Computed values

With DFT-HSE06, we obtain for Ta migration by the interstitial mechanism in 4H-SiC (P63mc) (path: the lowest for long-range travel within one plane, charge 0) (remark: a rival form or path lies close; not checked against measurements) a migration volume (positive if pressure raises the barrier) of 3.7 Å³.
Calculations on hexagonal 2H-WS₂ (P63/mmc) with S sites 1.56% occupied by As (5.7×10²⁰ dopants/cm³) (layered bulk, periodic dopants (q = 0), undoped r2SCAN+rVV10 cell, w/o SOC) with LAK on r2SCAN+rVV10 geometries (remark: not checked against measurements) yield a number of delocalised holes introduced per dopant of 1.
With r2SCAN+rVV10, we obtain for the reaction O-[C3H9Si]* + MoCl5 → O-MoCl4* + [C3H9Si]Cl at a full inhibitor layer of (dimethylamino)trimethylsilane (bound by SiMe3(NMe2) + H* → SiC3H9* + C2H7N; 3.9 per nm²), less one molecule per cell, on amorphous Ta₂O₅ with 4.7 OH per 100 Å² of surface (1.27 nm² supercell) (remark: one patch of a glass that a learned potential made; the slab has a lower form) a Si–Cl distance of the forming or breaking bond in the activated complex of 2.32 Å, a Mo–O distance of the forming or breaking bond in the activated complex of 3.51 Å, a Si–O distance of the forming or breaking bond in the activated complex of 2.42 Å and a Mo–Cl distance of the forming or breaking bond in the activated complex of 2.45 Å.
Calculations on an O atom (bonded to 2 In and 2 Zn; 3.51 Å from the defect) at an O vacancy (charge 0; the missing O was bonded to 1 In, 1 Ga and 1 Zn; nearest metals Ga at 1.6 Å, Zn at 1.8 Å, In at 2.0 Å, Zn at 3.4 Å and Ga at 3.5 Å) in amorphous indium gallium zinc oxide with an atomic ratio of In:Ga:Zn = 1:2:1 with DFT-r2SCAN (remark: not checked against measurements; a learned potential made the glass; with the core hole its sign may differ) yield an initial-state ΔBE(O 1s) vs. the O mean in the defect-free film of 0.08 eV and a ΔE_B(O 1s, initial state) with respect to the same site in the defect-free cell of 0.02 eV.